Computed values

unsupported 8-cation-layer Hf0.5Zr0.5O2 (201) slab cleaved from the antipolar Pbca phase, cations ordered in alternating Hf and Zr planes, 3 H2O added to each face of the 75 Å² surface cell, Miller indices for a 10.0 × 5.2 × 5.1 Å cell; PBEsol on r²SCAN+rVV10 geometries (remark: the same calculation in r2SCAN+rVV10 missed its lab check); surface formation energy (mean of both faces, relative to the crystal and free H2O at 0 K): 0.45 J m⁻²; reaction energy per H2O taken up by the bare film (negative if exothermic): -1.671 eV